DFT results

Q: What does r²SCAN+rVV10 give for amorphous Al53Si34Y13 oxide (remark: a learned potential made the glass)?
A: The isochoric specific heat capacity from harmonic phonons at 500 K is 0.878 J g⁻¹ K⁻¹ and the isochoric specific heat capacity from harmonic phonons at 600 K is 0.927 J g⁻¹ K⁻¹.

Q: What does r²SCAN+rVV10 give for S9Sb11Se11Te69 glass (remark: a learned potential made the glass)?
A: The isochoric specific heat capacity from harmonic phonons at 500 K is 0.219 J g⁻¹ K⁻¹ and the isochoric specific heat capacity from harmonic phonons at 600 K is 0.219 J g⁻¹ K⁻¹.

Task: estimate the r²SCAN+rVV10 result for Si0.52Mg0.37Al0.11O1.575 glass (remark: a learned potential made the glass).
Answer: isochoric specific heat capacity from harmonic phonons at 100 K 0.270 J g⁻¹ K⁻¹, isochoric specific heat capacity from harmonic phonons at 150 K 0.441 J g⁻¹ K⁻¹, isochoric specific heat capacity from harmonic phonons at 200 K 0.583 J g⁻¹ K⁻¹, isochoric specific heat capacity from harmonic phonons at 250 K 0.699 J g⁻¹ K⁻¹, isochoric specific heat capacity from harmonic phonons at 300 K 0.792 J g⁻¹ K⁻¹ and isochoric specific heat capacity from harmonic phonons at 400 K 0.926 J g⁻¹ K⁻¹

Task: estimate the r²SCAN+rVV10 result for In0.71Zn0.29O1.355 glass (remark: a learned potential made the glass).
Answer: isochoric specific heat capacity from harmonic phonons at 100 K 0.179 J g⁻¹ K⁻¹, isochoric specific heat capacity from harmonic phonons at 150 K 0.257 J g⁻¹ K⁻¹, isochoric specific heat capacity from harmonic phonons at 200 K 0.316 J g⁻¹ K⁻¹, isochoric specific heat capacity from harmonic phonons at 250 K 0.357 J g⁻¹ K⁻¹, isochoric specific heat capacity from harmonic phonons at 300 K 0.386 J g⁻¹ K⁻¹ and isochoric specific heat capacity from harmonic phonons at 400 K 0.421 J g⁻¹ K⁻¹